| Compound | Symmetry | System | Functional | Remark | Result |
|---|---|---|---|---|---|
| Co(iPr-amd)2 adsorbed on Si-terminated CoSi2(111) precovered with 4.0 I per nm² | - | 1.49 nm² cell, iPr-amd: N,N'-diisopropylacetamidinate | RPBE//rev-vdW-DF2 | the same calculation in rev-vdW-DF2 missed its lab check on clean surfaces; the clean surface was searched harder than the layer; may be bound too weakly, as this method favours another spin; it binds differently on the clean surface | adsorption energy difference from the bare surface (positive if weaker) 0.01 eV |
| cleavage of the Ti–O bond by HF in water for the Ti(OH)$_{3}$-OTi(OH)$_{3}$ cluster model of TiO$_{2}$ | - | microsolvated by 2 extra waters, 1 mol/L etchant, metal binds the entering ligand first | LC-ωPBE-D3(BJ)/SMD//B3LYP-D4 | this method missed its lab check; the metal has fewer neighbors than in many solids, so may react far more easily than its film; the metal may hold too few waters; ωB97M-V's barriers on metals are below measured ones; forms with a further bridge, which can be much lower, were left out | activation free energy at 25 °C (largest rise from the reactants or any earlier minimum) 46.1 kJ mol⁻¹; log10 of the reaction rate per bond in 1/s from the Eyring equation at 25 °C with 1 M etchant 4.7 |
| HfO$_{2}$ | Pca2$_{1}$ | missing oxygen atom complexed with a strontium-on-hafnium substitution (v$_{O}$–Sr$_{Hf}$), charge +1, spin 1/2, on the O site with 3 Hf at a mean 2.10 Å, about C1 symmetry, nucleus: O with 3 Hf at 2.12 to 2.16 Å and 1 Sr at 2.72 Å, 2.66 Å from the atom with the most spin | HSE06 | this charge is never the stable one; the electron may be partly the host's own | ¹⁷O isotropic hyperfine coupling constant -5.81 MHz; ¹⁷O anisotropic hfi parameter (A∥ − a)/2 -3.62 MHz; spin density integrated over the atom's Voronoi cell 0.019 electrons; s-projected spin magnetization within the atom's PAW sphere 0.001 electrons; net p-electron spin within the atom's projector augmented-wave sphere 0.018 electrons |
| dissociation step *CCCH$_{2}$CH$_{2}$CH(O)CO → *CCCH$_{2}$CH$_{2}$CHO + *CO on the (100) facet of Ir | - | - | harmonic transition-state theory on optB88-vdW//rev-vdW-DF2 | the same calculation in rev-vdW-DF2 missed its lab check on barriers | base-10 logarithm of the forward reaction rate constant in s⁻¹ at 200 °C 8.3; base-10 logarithm of the forward reaction rate constant in s⁻¹ at 300 °C 9.3; base-10 logarithm of the forward reaction rate constant in s⁻¹ at 400 °C 10.0; log10 of the reverse rate constant in s⁻¹ at 300 °C, per site at unit coverages -1.7 |